- V_O near the a-La$_2$O$_3$/a-HfO$_2$ interface, site with 1 Hf and 3 La neighbors in amorphous La$_2$O$_3$, 0.5 Å away from interface 1: HSE (remark: one site in one model) total spin magnetization in charge state 0 0.00 Bohr magnetons, shortest La–La internuclear distance across the vacancy with defect charge q = 0 3.43 Å
- NbN (P-6m2), Ni migration by the vacancy mechanism, on Nb's site, paired with a vacancy of Nb: PBEsol on r2SCAN geometries (remark: not checked against measurements) vacancy–solute binding energy, positive for attraction 0.45 eV
- bulk diffusion of Al in Ru: r²SCAN (remark: this method missed its lab check) ΔE$_{sub}$ of Al relative to the most stable Al state there 0.00 eV, substitutional aluminum–ruthenium vacancy pair energy relative to the most stable aluminum state there 2.63 eV
- pre-reactive complex for gas-phase ligand exchange between Pt(CH$_2$CHCH$_2$)$_2$ and BH$_3$ to form PtH(CH$_2$CHCH$_2$) and BH$_2$CH$_2$CHCH$_2$, 2S+1 = 1: PBE0-D3(BJ)//ωB97X-D3(BJ) (remark: not checked against measurements) H − H(separated reactants) at 298 K -51.5 kJ/mol
- the reaction Rh(CH2CHCH2)(CO)2* → Rh(CO)2* + CH2CHCH2* on Rh(211) precovered with 11.2 H per nm², 1.07 nm² cell: harmonic transition-state theory on r2SCAN+rVV10//rev-vdW-DF2 (remark: the same calculation in rev-vdW-DF2 missed its lab check on clean surfaces' barriers; the slab's lower magnetic state isn't used; may be too fast, as any rise to the separated fragments isn't counted) log₁₀ of the forward rate constant k$_f$ (s⁻¹) at 200 °C 7.7, log₁₀ of the forward rate constant k$_f$ (s⁻¹) at 300 °C 8.7, log₁₀ of the forward rate constant k$_f$ (s⁻¹) at 400 °C 9.4, log10 of the reactive uptake coefficient at 300 °C, excluding site blocking by the layer 0.0
- two adjacent substitutional P atoms on Se sites within the same Se layer of suspended single-layer 2H-WSe$_2$: rev-vdW-DF2 (remark: not checked against measurements) E$_b$ (neutral pair from neutral constituents, > 0 is attractive) 0.12 eV
- initially bare W(100), after adsorbing 10.0 F per nm², 0.80 nm² cell: rev-vdW-DF2//r2SCAN+rVV10 (remark: r2SCAN+rVV10 missed its lab check on level shifts; r2SCAN+rVV10's magnetism here may be an artefact) Φ 6.93 eV, modification-induced work function change, ΔΦ 2.36 eV
- GaN(0001) with three F for every four top Ga atoms, recoil ejection of F from the surface, 6.17 eV F recoil perpendicular to and away from the surface, site 0.50 Å below the outermost atom, 2 F–Ga surface bonds, cell area 1.05 nm², 0 K, one run: r2SCAN molecular dynamics ΔE$_{pot}$(t = 6.99 fs) 0.95 eV, ΔE$_{pot}$(t = 14.96 fs) 2.48 eV, ΔE$_{pot}$(t = 22.93 fs) 3.56 eV, ΔE$_{pot}$(t = 34.74 fs) 4.48 eV, ΔE$_{pot}$(t = 49.34 fs) 4.85 eV
- gaseous GaClI, name: chloroiodogallium: G0W0@ωB97X-D3(BJ)//ωB97X-D3(BJ) (remark: not checked against measurements) vertical ionization energy from occupied level 7 (counted from the HOMO, degenerate levels as one) 14.5 eV, vertical ionization energy from occupied level 8 (counted from the HOMO, degenerate levels as one) 15.1 eV, vertical ionization energy from occupied level 9 (counted from the HOMO, degenerate levels as one) 21.3 eV, vertical ionization energy from occupied level 10 (counted from the HOMO, degenerate levels as one) 24.7 eV, vertical ionization energy from occupied level 11 (counted from the HOMO, degenerate levels as one) 24.9 eV, vertical ionization energy from occupied level 12 (counted from the HOMO, degenerate levels as one) 27.5 eV
- a-InGaZnO (In:Ga:Zn = 2:1:1), O atom (bonded to 4 In; 2.87 Å from the defect) at an O vacancy holding two H (charge 0; as two H on metals; the missing O was bonded to 1 In, 2 Ga and 1 Zn; nearest metals Ga at 1.7 Å, Zn at 1.8 Å, In at 2.2 Å, Ga at 3.1 Å and In at 3.7 Å): r²SCAN (remark: such values missed their lab check; a learned potential made the glass) C_Q (e²qQ/h) of ¹⁷O -1.22 MHz, η (EFG) 0.41
- cubic yttrium oxide, iron incorporated on the yttrium sublattice ($\mathrm{Fe_{Y}}$), Y site with 6 O ligands, mean bond length 2.28 Å, net spin moment 5 μB when the charge is 0 and 4 μB when it is -1: HISS + one-dimensional multiphonon theory with HSE06 coupling (remark: the host also self-traps holes; other routes probably dominate; depends on where the coupling is taken; such values missed their lab check badly, and real capture can be far faster) σ$_p$ (direct multiphonon, 300 K, q = -1) 7.9e-23 cm²
- amorphous In-Zn oxide (In:Zn = 2:1), O atom (bonded to 4 In; 2.98 Å from the defect) at interstitial H (charge -1; as H on metal; nearest metals In at 1.9 Å, In at 2.0 Å, Zn at 2.9 Å, In at 3.1 Å and In at 3.1 Å): r²SCAN (remark: not checked against measurements; a learned potential made the glass; usually not the lowest form at this charge; without the cell's charged background, about 0.2 eV higher per unit of positive charge; with the core hole its sign may differ) O 1s BE shift (initial state only) vs. mean O BE of the defect-free film 0.07 eV, initial-state ΔBE(O 1s) vs. the same atom without the defect -0.20 eV
- beta-gallium oxide (C2/m, monoclinic), complex formed by lithium incorporated on the gallium sublattice and zirconium incorporated on the gallium sublattice ($\mathrm{Li_{Ga}}$–$\mathrm{Zr_{Ga}}$), net charge -1, at the Ga lattice position having 6 O atoms 1.94 to 2.07 Å away: r²SCAN Bader charge of one O atom 1.4 Å from the defect center -1.28 e, Bader charge of one O atom 1.6 Å from the defect center -1.32 e, Bader charge of one O atom 2.4 Å from the defect center -1.30 e, Bader charge of one O atom 2.5 Å from the defect center -1.31 e, Bader charge of one O atom 2.6 Å from the defect center -1.32 e, Bader charge of one O atom 2.7 Å from the defect center -1.34 e
- aqueous [Ru(C3H2O4)2(H2O)2]²⁻, octahedral, singlet, ligand bound by 4 carboxyl O; ligand, in any protonation state: malonate: B3LYP-D4/C-PCM with no outer waters O–H distance for the bond involving the most positive hydrogen atom 0.971 Å, zero-point energy correction 418.5 kJ/mol, coordination number of the Ru center 6
- Y_Zr substitutional defect in amorphous Ni$_{50}$Zr$_{50}$, mean across local environments, one per site: RPBE on r2SCAN geometries (remark: not checked against measurements; a learned potential made the glass; only 2 sites gave a value) site-substitution energy against elemental bulk Y and Zr 0.39 eV
- α-quartz SiO2(0001) with 9.7 F per nm², etch step (*O)SiF3 + ClF3(g) → *OClF2 + SiF4(g) (ClF3 breaking the last Si-O back bond; once the site has reacted with 1 HF), 1.44 nm² cell: rev-vdW-DF2//r2SCAN+rVV10 (remark: not checked against measurements; a better way to the gas may need less) desorption energy of the gas-phase product 0.17 eV